Task: estimate the harmonic transition-state theory on RPBE//rev-vdW-DF2 result for the reaction CH3CH(CH3)OH* → CH3CH(CH2)OH* + H* on Ru(0001) precovered with 1.3 DMBD per nm² (1.59 nm² cell, dmbd: 2,3-dimethylbutadiene) (remark: any barrier to entering the layer is left out; may be too fast, as any rise to the separated fragments isn't counted).
Answer: log10 of the reactive sticking coefficient at 300 °C, neglecting site blocking by the layer -14.7

Q: What does harmonic transition-state theory on RPBE//rev-vdW-DF2 give for Ti(CH3)Cl3* → TiCl3* + CH3* on silicon-terminated C54-TiSi2(111) with 17.6 preadsorbed H/nm² (periodic surface cell of 1.36 square nanometres) (remark: the layer has a lower arrangement that the search missed; the barrier may be far too high, as the path may not begin at the reactant's lowest pose; the surface itself rearranges; the layer rearranges into a higher form than its reference, and a lower one may exist; the search may have missed a lower arrangement of the layer; may include a further rebuilding of the surface; only an estimate, as no saddle converged; may be too fast, as any rise to the separated fragments isn't counted)?
A: The log10 of the reactive sticking coefficient at 300 °C, neglecting site blocking by the layer is -23.2.

Q: What does harmonic transition-state theory on RPBE//rev-vdW-DF2 give for the reaction Rh(CH2CHCHCH2)(Cp)* → Rh(CH2CHCCH2)(Cp)* + H* on Rh(111) precovered with 12.7 H per nm² (periodic surface cell of 1.57 square nanometres) (remark: the barrier may be too high, as the path starts above the reactants' lowest state; may be too fast, as any rise to the separated fragments isn't counted)?
A: The log10 of the reactive sticking coefficient at 300 °C, neglecting site blocking by the layer is -23.0.

Q: What does harmonic transition-state theory on optB88-vdW//rev-vdW-DF2 give for the reaction Ir(cod)(Cp)* → Ir(cod)* + (Cp)* on Ir(211) precovered with 7.7 O per nm² (1.82 nm² cell, cod: 1,5-cyclooctadiene) (remark: the same calculation in rev-vdW-DF2 missed its lab check on clean surfaces' barriers; any barrier to entering the layer is left out; DFT didn't follow the whole path; may be too fast, as any rise to the separated fragments isn't counted)?
A: The log10 of the reactive sticking coefficient at 300 °C, neglecting site blocking by the layer is 0.0.

Task: estimate the harmonic transition-state theory on r²SCAN+rVV10//rev-vdW-DF2 result for the reaction PtCl2(CO)2* → PtCl2(CO)* + CO* on Si-terminated PtSi(011) (axes b < a < c) precovered with 3.8 N(CH3)2 per nm² (periodic surface cell of 1.58 square nanometres) (remark: the same calculation in rev-vdW-DF2 missed its lab check on clean surfaces' barriers; any barrier to entering the layer is left out; DFT didn't follow the whole path; may be too fast, as any rise to the separated fragments isn't counted).
Answer: log10 of the reactive sticking coefficient at 300 °C, neglecting site blocking by the layer 0.0

Task: estimate the harmonic transition-state theory on RPBE//rev-vdW-DF2 result for the reaction SiH3CH3* → SiH2CH3* + H* on Si-terminated CoSi2(111) precovered with 3.6 CO per nm² (1.12 nm² cell) (remark: any barrier to entering the layer is left out).
Answer: log10 of the reactive sticking coefficient at 300 °C, neglecting site blocking by the layer -10.5

Q: What does harmonic transition-state theory on optB88-vdW//rev-vdW-DF2 give for the reaction MoO2I2* → MoOI2* + O* on Mo(321) precovered with 7.2 CO per nm² (1.11 nm² cell) (remark: the same calculation in rev-vdW-DF2 missed its lab check on clean surfaces' barriers; the saddle has no imaginary mode on a rigid slab; the surface itself rearranges; the layer rearranges into a higher form than its reference, and a lower one may exist; may be too fast, as any rise to the separated fragments isn't counted)?
A: The log10 of the reactive sticking coefficient at 300 °C, neglecting site blocking by the layer is 0.0.

Q: What does harmonic transition-state theory on optB88-vdW//rev-vdW-DF2 give for the reaction SiH2I2* → SiHI2* + H* on Si-terminated NiSi2(111) precovered with 1.7 PF3 per nm² (1.15 nm² cell) (remark: the same calculation in rev-vdW-DF2 missed its lab check on clean surfaces' barriers; any barrier to entering the layer is left out)?
A: The log10 of the reactive sticking coefficient at 300 °C, neglecting site blocking by the layer is -3.2.

Task: estimate the harmonic transition-state theory on optB88-vdW//rev-vdW-DF2 result for IrCl(CO)3* ⟶ Ir(CO)3* + Cl* on a 10.2 nm⁻² H-precovered, Si-terminated IrSi(011) surface (b < a < c) (periodic surface cell of 1.57 square nanometres) (remark: the same calculation in rev-vdW-DF2 missed its lab check on clean surfaces' barriers; the layer rearranges into a higher form than its reference, and a lower one may exist; any barrier to entering the layer is left out; may be too fast, as any rise to the separated fragments isn't counted).
Answer: log10 of the reactive sticking coefficient at 300 °C, neglecting site blocking by the layer 0.0

Q: What does harmonic transition-state theory on optB88-vdW//rev-vdW-DF2 give for SiH2I2* dissociation into SiH2I* and I* on Si-terminated TaSi2(10-12) with 9.2 preadsorbed Cl atoms per nm² (periodic surface cell of 1.53 square nanometres) (remark: the same calculation in rev-vdW-DF2 missed its lab check on clean surfaces' barriers; the layer has a lower arrangement that the search missed; the barrier may be too high, as the path starts above the reactants' lowest state; the surface itself rearranges; counts from the reactant's rearranged layer; the top may be too high, as its layer is in a higher form than the reactant's; may include a further rebuilding of the surface; the layer is metastable; DFT didn't follow the whole path)?
A: The log10 of the reactive sticking coefficient at 300 °C, neglecting site blocking by the layer is -23.2.

Q: What does harmonic transition-state theory on RPBE//rev-vdW-DF2 give for the reaction CoCp2* → Co(Cp)* + (Cp)* on Co/Si-terminated CoSi(100) precovered with 5.1 CH3 per nm² (periodic surface cell of 1.56 square nanometres) (remark: a lower path may have been missed; DFT didn't follow the whole path; may be too fast, as any rise to the separated fragments isn't counted)?
A: The log10 of the reactive sticking coefficient at 300 °C, neglecting site blocking by the layer is -32.4.

Task: estimate the harmonic transition-state theory on r²SCAN+rVV10//rev-vdW-DF2 result for the reaction SiHCl3* → SiHCl2* + Cl* on Si-terminated tetragonal MoSi2(112) precovered with 19.4 Mo per nm² (1.24 nm² cell) (remark: the same calculation in rev-vdW-DF2 missed its lab check on clean surfaces' barriers; no saddle was found on the path; further bonds break past the saddle).
Answer: log10 of the reactive sticking coefficient at 300 °C 0.0

Q: What does harmonic transition-state theory on RPBE//rev-vdW-DF2 give for AlCl3* → AlCl2* + Cl* over Al-terminated RuAl(100) in the presence of 2.5 acetylacetonate (acac) per nm² (1.61 nm² cell, acac: acetylacetonate) (remark: the saddle has no imaginary mode on a rigid slab; any barrier to entering the layer is left out; may be too fast, as any rise to the separated fragments isn't counted)?
A: The log10 of the reactive sticking coefficient at 300 °C, neglecting site blocking by the layer is -2.6.